When thermal ALD of Ir on Ir(111) using sequential pulses of Ir(C2H4)2(acac), O2 and H2 (doses: 10 Pa for 2 s then 100 Pa for 10 s then 100 Pa for 10 s, with 5 s purges, acac: acetylacetonate) is calculated with a mean-field microkinetic model on optB88-vdW//rev-vdW-DF2 (worse than guessing on published processes) (remark: this model missed its lab check; the model has no sink for the precursor's carbon, so any that stays limits growth; unlimited, CVD-like growth from an endless supply of gas, with solid C favoured; the outcome rests on a by-product's vapour pressure, which is very unsure), the net growth per cycle (GPC) of Ir at 400 °C is 1.6 atoms/nm².